First-principles data

rev-vdW-DF2 run on hexagonal MoSeTe in P-6m2, #187, neutral tellurium on the molybdenum site (Te_Mo) (next to 6 Se), supercell size: 24 atoms finished: average outward displacement of the defect's nearest neighbors = 0.151 Å, max. displacement of host atoms = 0.185 Å
GGA-PBEsol run on Li3SbS3 in R-3, neutral S vacancy, 28-atom cell finished: average outward displacement of the defect's nearest neighbors = 0.069 Å, max. displacement of host atoms = 0.333 Å
GGA-PBEsol run on Heusler Ru2FeSn, neutral tin vacancy (V_Sn), supercell size: 32 atoms finished: average outward displacement of the defect's nearest neighbors = -0.169 Å, max. displacement of host atoms = 0.169 Å
GGA-PBEsol run on stannite copper cadmium tin sulphide, neutral copper vacancy (V_Cu), supercell size: 32 atoms finished: average outward displacement of the defect's nearest neighbors = -0.058 Å, max. displacement of host atoms = 0.087 Å
GGA-PBE run on grattarolaite (Fe3PO7) in R3m, neutral O vacancy (3-fold site), 33-atom cell (remark: not the ground state) finished: average outward displacement of the defect's nearest neighbors = 0.170 Å, max. displacement of host atoms = 0.733 Å
GGA-PBE run on SnSi5C6 in P3m1, neutral C vacancy (site 3 of 6), 36-atom cell finished: average outward displacement of the defect's nearest neighbors = -0.021 Å, max. displacement of host atoms = 0.185 Å
GGA-PBE run on rhombohedral LaGdH6 in R-3m, #166, neutral gadolinium vacancy (V_Gd), supercell size: 32 atoms finished: average outward displacement of the defect's nearest neighbors = 0.189 Å, max. displacement of host atoms = 0.207 Å
GGA-PBEsol run on monoclinic ordered Si0.5Ge0.5 in Cm, #8, neutral silicon vacancy (V_Si) (next to 1 Ge and 3 Si), supercell size: 36 atoms finished: average outward displacement of the defect's nearest neighbors = -0.544 Å, max. displacement of host atoms = 1.984 Å
PBE+D3(BJ) run on rhombohedral TiSn2Se6 in R-3, #148, neutral tin vacancy (V_Sn), supercell size: 36 atoms finished: average outward displacement of the defect's nearest neighbors = -0.025 Å, max. displacement of host atoms = 0.285 Å
r²SCAN+D3(BJ) run on trigonal In3GaSe3S in P3m1, #156, neutral sulfur on the selenium site (S_Se) (site 3 of 3), supercell size: 32 atoms finished: average outward displacement of the defect's nearest neighbors = -0.028 Å, max. displacement of host atoms = 0.028 Å
rVV10 run on triclinic ordered PtS0.4Se1.6 in P1, #1, neutral sulfur vacancy (V_S) (site 1 of 2), supercell size: 30 atoms finished: average outward displacement of the defect's nearest neighbors = 0.009 Å, max. displacement of host atoms = 0.094 Å
GGA-PBEsol run on trigonal Mg3MnZn2O6 in P3m1, #156, neutral magnesium on the zinc site (Mg_Zn) (site 2 of 2), supercell size: 36 atoms (remark: not the ground state) finished: average outward displacement of the defect's nearest neighbors = -0.002 Å, max. displacement of host atoms = 0.020 Å
GGA-PBEsol run on rhombohedral indium gallium zinc oxide (InGaZnO4) in R3m, #160, neutral oxygen vacancy (V_O) (next to 3 In and 1 Zn), supercell size: 28 atoms finished: average outward displacement of the defect's nearest neighbors = -0.097 Å, max. displacement of host atoms = 0.270 Å
rev-vdW-DF2 run on hexagonal ordered W0.5Mo0.5Se2 in P-6m2, #187, neutral tungsten vacancy (V_W), supercell size: 24 atoms finished: average outward displacement of the defect's nearest neighbors = -0.023 Å, max. displacement of host atoms = 0.066 Å
PBE+D3(BJ) run on monoclinic Bi3SbTe6 in Cm, #8, neutral antimony on the bismuth site (Sb_Bi) (site 3 of 3), supercell size: 30 atoms finished: average outward displacement of the defect's nearest neighbors = -0.055 Å, max. displacement of host atoms = 0.078 Å
GGA-PBEsol run on Pt2Si in I4/mmm, neutral Si-on-Pt antisite, 24-atom cell finished: average outward displacement of the defect's nearest neighbors = -0.012 Å, max. displacement of host atoms = 0.071 Å
r²SCAN run on trigonal HfZrCN in P3m1, #156, neutral nitrogen vacancy (V_N), supercell size: 36 atoms finished: average outward displacement of the defect's nearest neighbors = 0.064 Å, max. displacement of host atoms = 0.137 Å
r²SCAN run on half-Heusler ScPdSb in F-43m, #216, neutral scandium vacancy (V_Sc), supercell size: 24 atoms finished: average outward displacement of the defect's nearest neighbors = 0.049 Å, max. displacement of host atoms = 0.049 Å
PBE+D3(BJ) run on trigonal NbW2MoS8 in P3m1, #156, neutral niobium on the tungsten site (Nb_W) (site 1 of 2), supercell size: 36 atoms finished: average outward displacement of the defect's nearest neighbors = 0.033 Å, max. displacement of host atoms = 0.038 Å
GGA-PBE run on SiGe5N8 in Pm, neutral N vacancy (site 3 of 8), 28-atom cell finished: average outward displacement of the defect's nearest neighbors = -0.108 Å, max. displacement of host atoms = 0.141 Å
GGA-PBE run on HfTaAlC in P-3m1, neutral Al-on-Ta antisite, 32-atom cell finished: average outward displacement of the defect's nearest neighbors = -0.026 Å, max. displacement of host atoms = 0.035 Å
r²SCAN run on rhombohedral AlInO3 in R3c, #161, neutral indium vacancy (V_In), supercell size: 40 atoms finished: average outward displacement of the defect's nearest neighbors = 0.127 Å, max. displacement of host atoms = 0.191 Å
r²SCAN run on monoclinic InGa3Al2N6 in Pm, #6, neutral nitrogen vacancy (V_N) (site 4 of 6), supercell size: 24 atoms finished: average outward displacement of the defect's nearest neighbors = -0.005 Å, max. displacement of host atoms = 0.093 Å
GGA-PBE run on Ta2NbN3 in Pmc21, neutral Nb-on-Ta antisite (3-fold site), 24-atom cell finished: average outward displacement of the defect's nearest neighbors = 0.007 Å, max. displacement of host atoms = 0.010 Å